Compound  Symmetry  System  Method  Remark  Result
cleavage of the Si–C bond in SiF3-CH2CH2SiH3 (model cluster for SiC or SiCO) by aqueous OH⁻  -  3 further explicit waters, etchant at 1 mol/L, associative path  LC-ωPBE-D3(BJ)/SMD//B3LYP-D4  this method missed its lab check  ΔG(separated reactants → reactant complex) at 25 °C 36.1 kJ mol⁻¹; free energy ΔG of the reaction intermediate referenced to infinitely separated reactants (adduct, 25 °C) -47.4 kJ mol⁻¹; free energy of the second transition state with respect to the isolated reactants, Si–O bond making, Si–C bond breaking and H transfer, 25 °C 95.7 kJ mol⁻¹; ΔG of the product complex vs. separated reactants (25 °C) -148.4 kJ mol⁻¹
amorphous indium gallium zinc oxide with an atomic ratio of In:Ga:Zn = 3:1:1  -  O atom (bonded to 3 In and 1 Ga at 1.86 to 2.54 Å), defect-free, quenched sample 8  LAK on r²SCAN geometries  such values missed their lab check; a learned potential made the glass  ¹⁷O C_Q 3.52 MHz
ligand redistribution SiH3Br(g) + AlH3(g) → SiH4(g) + AlH2Br(g)  -  -  ωB97X-D3(BJ)  -  reaction entropy ΔS_r (298 K, 1 bar) -0.5 J/(mol K); ΣZPE(products) − ΣZPE(reactants) 3.0 kJ mol⁻¹
α-quartz SiO2  -  nearest-neighbor Zr_Si–H_i pair, net spin 0 μB at charge +1 and 1 μB at charge 0  HISS  one charge is never the lowest (negative U); from an extrapolated curve; such barriers missed their lab check, and real ones can be far lower  classical activation energy for electron capture at charge +1, from the CC diagram 0.36 eV
Ga at the Σ17(410)[001] STGB in fcc Cu  -  one solute atom per 0.79 nm²  RPBE  the same calculation in r2SCAN missed its lab check  E_seg,min (from a bulk Cu substitutional site, negative if bound) -0.15 eV
oxidation of SiF3-H at the Si-H bond by aqueous H2O2 in the presence of NH3  -  3 further explicit waters, etchant at 1 mol/L, its parts already together, multistep oxidation  LC-ωPBE-D3(BJ)/SMD//B3LYP-D4  this method missed its lab check; the change with temperature is unreliable  log₁₀(k_TST/s⁻¹) per bond (80 °C, [preassociated etchant] = 1 M) -3.2
amorphous Al2O3 on β-Ga2O3(-201)  -  O atom (bonded to 3 Ga at 1.88 to 1.97 Å; 4.8 Å from the defect's centre; 1.4 Å into the β-Ga2O3 from the interface) at an O vacancy (charge 0; 6.0 Å into the β-Ga2O3 from the interface) in a stack  r²SCAN ΔSCF on HSE06 geometries  atoms' shifts narrowly missed their lab check; one small model of the interface; the glass has partly ordered  O 1s XPS binding-energy shift relative to the mean peak position in defect-free β-Ga2O3 -0.50 eV
diamond (111) face with all other surface sites capped by H atoms  -  reaction H(g) + F* → HF(g) (abstraction by a radical) at a surface C atom, a neighbouring C bears H, 0.88 nm² cell  ωB97M-V//r²SCAN+rVV10  not checked against measurements  adsorption energy before reaction, E(adsorbed) − E(separated) 0.01 eV; reaction energy ΔE, separated reactants → separated products -0.71 eV; reaction energy ΔE, separated reactants → adsorbed products (before desorption) -0.75 eV; E_des of the gaseous product 0.04 eV
wurtzite AlN  No. 186  Hf_Al center, charge -1, spin 1, about Cs symmetry, nucleus: Hf with 5 N at 2.06 to 2.80 Å, part of the defect and with the most spin  PBEsol on HSE06 geometries  the ground state is unsure  atomic spin population (Voronoi partitioning) 0.613 electrons
single H trapped at an O vacancy in amorphous In–Si–O with an In:Si cation ratio of 14:1  -  mean over sites  DD-PBE0 + transition-state theory with r²SCAN prefactors  a learned potential made the glass; not checked against measurements; in r2SCAN it would probably ionise first at some sites  log10 hopping rate [s⁻¹], easiest (lowest-E_a) H hop among metals, charge +1, 100 °C -7.4; log10 hopping rate [s⁻¹], easiest (lowest-E_a) H hop among metals, charge +1, 250 °C -1.6; log10 hopping rate [s⁻¹], easiest (lowest-E_a) H hop among metals, charge +1, 400 °C 1.6
SiO2 on (110)-oriented Si0.75Ge0.25 strained to match the silicon lattice  -  Si atom (bonded to 3 O at 1.60 to 1.64 Å and 1 Si at 2.42 Å; 1.2 Å from the defect's centre; 1.8 Å into the amorphous SiO2 from the interface) at an O vacancy (charge 0; 0.6 Å into the amorphous SiO2 from the interface) in a stack  hybrid DFT (HSE06)  one small model of the interface  ground-state Si partial charge from intrinsic atomic orbitals 1.48 e
amorphous indium gallium zinc oxide with an atomic ratio of In:Ga:Zn = 1:2:1  -  Ga atom (bonded to 4 O; 3.55 Å from the defect) at an O vacancy (charge 0; the missing O was bonded to 1 In, 1 Ga and 1 Zn; nearest metals Ga at 1.7 Å, Zn at 1.7 Å, In at 2.9 Å, Ga at 3.1 Å and Ga at 3.2 Å)  HSE06 on r²SCAN geometries  such values missed their lab check; a learned potential made the glass; includes a lasting rearrangement of the glass  gallium-71 quadrupolar coupling C_Q 10.2 MHz
1T-HfS2  No. 164  Ag_i center  hybrid DFT (HSE06)  -  d_NN(Ag–S) at q = +1 2.63 Å
monoclinic ZrO2  -  nearest-neighbor C_O–Y_Zr pair, charge +2, spin 1/2, on the O site with 3 Zr at a mean 2.09 Å, about C1 symmetry, nucleus: O with 4 Zr at 2.13 to 2.32 Å, 2.59 Å from the atom with the most spin  hybrid DFT (HSE06)  -  site-projected net spin of p character (PAW sphere) 0.008 electrons
gas-phase conversion of GeH3OCH3 to GeH2(OCH3)2 via protonolysis by CH3OH with release of H2  -  -  PW6B95-D3(BJ)//ωB97X-D3(BJ)  -  reaction enthalpy ΔH_r (298 K) -35.8 kJ mol⁻¹
β-PbF2(111)  -  reaction Pb(py)2* + 2 F* → Pb vacancy + PbF2(py)2(g) (py = pyridine) at a top Pb atom (originally bonded to 7 F), 1.35 nm² cell  ωB97M-V//r²SCAN+rVV10  not checked against measurements; a state may be metastable; crowded by its periodic images; the vacancy's form may be peculiar to r2SCAN+rVV10  energy change on desorption of the etch product 2.79 eV